DFT results

Task: estimate the r2SCAN+D3(BJ) result for a two-dimensional crystal of trigonal La2GeI2 in P-3m1, No. 164 (thickness of 3 layers).
Answer: cleavage energy 0.2 J/m2

Task: estimate the rVV10 result for a two-dimensional crystal of monoclinic MoReS3Te in Pm, No. 6 (thickness of 2 layers).
Answer: cleavage energy 0.5 J/m2

Task: estimate the rev-vdW-DF2 result for a two-dimensional crystal of trigonal InSiS3 in P-31m, No. 162 (1-layer-thick film).
Answer: cleavage energy 0.3 J/m2

Q: What does PBEsol+D3(BJ) give for a sheet of InGeTe in R-3m (2 layers)?
A: The cleavage energy is 0.6 J/m2.

Task: estimate the rVV10 result for a two-dimensional crystal of monoclinic MoVS4 in Cm, No. 8 (thickness of 2 layers).
Answer: cleavage energy 0.5 J/m2

Task: estimate the rVV10 result for a two-dimensional crystal of monoclinic CdClI in P2_1/m, No. 11 (thickness of 3 layers).
Answer: cleavage energy 0.2 J/m2

Q: What does r2SCAN+rVV10 give for a two-dimensional crystal of monoclinic CdGeBr4 in C2/m, No. 12 (1-layer-thick film)?
A: The cleavage energy is 0.2 J/m2.

Task: estimate the HSE06+D3 result for a two-dimensional crystal of monoclinic TeSe2 in C2/m, No. 12 (thickness of 4 layers).
Answer: cleavage energy 0.2 J/m2

Task: estimate the rev-vdW-DF2 result for a sheet of ZrTiS2Se2 in P2/m (2 layers).
Answer: cleavage energy 0.4 J/m2

Task: estimate the r2SCAN+D3(BJ) result for a sheet of SrI2 in R-3m (1 layer).
Answer: cleavage energy 0.1 J/m2

Q: What does r2SCAN+rVV10 give for a two-dimensional crystal of rhombohedral Zr3TaSe8 in R-3m, No. 166 (thickness of 2 layers)?
A: The cleavage energy is 0.3 J/m2.

Task: estimate the rev-vdW-DF2 result for a two-dimensional crystal of monoclinic HfTaV2S8 in P2/m, No. 10 (1-layer-thick film).
Answer: cleavage energy 0.4 J/m2